Computed values

a-SiO2 with a surface OH coverage of 4.1 per nm², reaction O-H* + BuCHCH2 → O-(BuCHCH2·H)* (BuCHCH2 = 1-hexene), lateral cell area 1.45 nm², under 10 Pa of gas by transition-state theory on rev-vdW-DF2//r2SCAN+rVV10 (remark: this method missed its lab check on sticking probabilities; a higher saddle may lie on the way; an unconfirmed saddle; an upper limit; from a constrained structure, not a true saddle; one patch of a glass that a learned potential made; the slab has a lower form) => activation energy of the reaction from the adsorbed state, from the local Arrhenius slope at 250 °C 1.29 eV, log10(k/s⁻¹) from the adsorbed state at 250 °C 0.2, log10(k_rev/s⁻¹) at 250 °C -2.3, log10(forward TOF / s⁻¹) at 250 °C, without the back reaction -7.4
amorphous Si3N4, surface groups: 4.3 NH2/nm² + 4.3 NH/nm², reaction N-H* + Hf(OiPr)4 → N-Hf(OiPr)3* + iPrOH (Hf(OiPr)4 = tetraisopropoxohafnium) at a full inhibitor layer of acetylacetone (enol) (bound by Hacac + NH2* → C5H7O2* + NH3; 3.4 per nm²), lateral cell area 1.16 nm², under 10 Pa of gas by transition-state theory on ωB97M-V//r2SCAN+rVV10 (remark: not checked against measurements; crowded by its periodic images; from a constrained structure, not a true saddle; its edge-sharing tetrahedra may be unusually reactive; one patch of a glass that a learned potential made; the slab has a lower form; with estimated vibrations) => activation energy of the reaction from the adsorbed state, from the local Arrhenius slope at 250 °C 5.34 eV, log10(k/s⁻¹) from the adsorbed state at 250 °C -38.3
clean tungsten (110) surface, reaction AcOH → OAc* + H* (by O-H scission; AcOH = acetic acid), lateral cell area 1.13 nm², under 10 Pa of gas by transition-state theory on rev-vdW-DF2//r2SCAN+rVV10 (remark: this method missed its lab check on sticking probabilities; the adsorbed molecule has a nearly broken bond; with estimated vibrations) => activation energy of the reaction from the adsorbed state, from the local Arrhenius slope at 250 °C 0.75 eV, log10(k/s⁻¹) from the adsorbed state at 250 °C 7.9